Simulation summary

Calculations on Sr2HfTiO6 (C2/m, no. 12) with MACE-MPA-0 (machine-learned potential) yield an enthalpy of formation of -3.41 eV atom⁻¹.
Calculations on IrPtSi2 (Pmn21) with SCAN (remark: doubtful: it includes the strain energy of another functional's geometry) yield an enthalpy of formation of -0.83 eV atom⁻¹.
With LDA, we obtain for ZnMnSeTe (R-3m, no. 166) (ferromagnetic configuration) an enthalpy of formation of -0.09 eV atom⁻¹.
Calculations on LaRhGe3 (I4mm, no. 107) with LAK (remark: doubtful: it includes the strain energy of another functional's geometry) yield an enthalpy of formation of -0.69 eV atom⁻¹.
Calculations on Sc4AlN5 (I4/mmm) with rSCAN (remark: doubtful: it includes the strain energy of another functional's geometry) yield an enthalpy of formation of -2.00 eV atom⁻¹.
With LDA, we obtain for GaAlO3 (R32) (remark: doubtful: it includes the strain energy of another functional's geometry) an enthalpy of formation of -2.82 eV atom⁻¹.
Calculations on ScFeF5 (Cmcm, no. 63) with PBE+U yield an enthalpy of formation of -3.52 eV atom⁻¹.
Calculations on HfVN2F2 (Pm, no. 6) with PW91 (remark: doubtful: it includes the strain energy of another functional's geometry) yield an enthalpy of formation of -2.05 eV atom⁻¹.
With SevenNet-l3i5 (machine-learned potential), we obtain for Pb2GeSiO8 (P3, no. 143) an enthalpy of formation of -1.31 eV atom⁻¹.
Calculations on SiWO5 (Pm, no. 6) with r2SCAN (remark: doubtful: it includes the strain energy of another functional's geometry) yield an enthalpy of formation of -2.33 eV atom⁻¹.
Calculations on Ag2InSn (P3m1, no. 156) with PBEsol yield an enthalpy of formation of 0.05 eV atom⁻¹.
Calculations on Pb2HfTiO6 (P4/mmm, no. 123) with rSCAN (remark: doubtful: it includes the strain energy of another functional's geometry) yield an enthalpy of formation of -2.70 eV atom⁻¹.
Calculations on Ba2ScTaO6 (P4/mmm) with PBE (remark: doubtful: it includes the strain energy of another functional's geometry) yield an enthalpy of formation of -3.10 eV atom⁻¹.
Calculations on K2Cd3Ga3 (R3m, no. 160) with PW91 yield an enthalpy of formation of 0.05 eV atom⁻¹.
Calculations on γ-CuBr (F-43m) (started as I-4m2) with PET-MAD-S 1.6+D3(BJ) (machine-learned potential) yield an enthalpy of formation of -0.43 eV atom⁻¹. As measured, it has a formation enthalpy of -104.6 kJ/mol (sphalerite).
Calculations on GaB5N5Sb (P3m1, no. 156) with LDA (remark: doubtful: it includes the strain energy of another functional's geometry) yield an enthalpy of formation of -0.30 eV atom⁻¹.
With LDA, we obtain for Sn3Zn5Se7Te (Pm, no. 6) (remark: doubtful: it includes the strain energy of another functional's geometry) an enthalpy of formation of -0.32 eV atom⁻¹.
Calculations on MgCd2PAs (P3m1) with TPSS yield an enthalpy of formation of -0.24 eV atom⁻¹.
Calculations on HgMnF4 (P-43m, no. 215) with PBEsol yield an enthalpy of formation of -1.63 eV atom⁻¹.
With PET-OMat-S (machine-learned potential), we obtain for Cd3Mg3S5Te (P3m1) an enthalpy of formation of -0.96 eV atom⁻¹.
With PBE, we obtain for ZrHfO4 (P-4m2, no. 115) an enthalpy of formation of -3.45 eV atom⁻¹.
Calculations on NaAsNF (R3m) with r2SCAN+D3(BJ) (remark: doubtful: it includes the strain energy of another functional's geometry) yield an enthalpy of formation of -1.06 eV atom⁻¹.
Calculations on PtAg3 (Cmmm) with PBEsol yield an enthalpy of formation of 0.02 eV atom⁻¹.
Calculations on Mg2ZnO3 (P-6m2, no. 187) with PBEsol yield an enthalpy of formation of -2.27 eV atom⁻¹.